DFT results

MoV<sub>5</sub>Si<sub>2</sub> in P-4m2, substitutional Fe impurity at the vanadium site (Fe<sub>V</sub>) (site 1 of 2), site fraction 1/20
functional: PBEsol
average DOS within approximately ±0.4 eV of the Fermi level: 0.927 states/eV per atom

CrMo<sub>3</sub> in Pm-3n, neutral Mo monovacancy (V<sub>Mo</sub>), Mo-rich environment, 32 atoms per supercell
functional: SevenNet-0 (machine-learned potential)
energy of formation: 2.72 eV

NiRh<sub>2</sub>Cs<sub>2</sub>S<sub>4</sub>, (110) slab, thickness ≈ 8 Å, indices referred to the ordered cell, O substituted for the outermost S
functional: BEEF-vdW
remark: doubtful
work function φ: 2.81 eV

NiPd<sub>3</sub>Se<sub>4</sub> in P4<sub>2</sub>/m, neutral Se monovacancy (V<sub>Se</sub>), 32-atom supercell, referenced to the pure elements
functional: HSE06
remark: doubtful: it includes the strain energy of another functional's geometry
energy of formation: 3.40 eV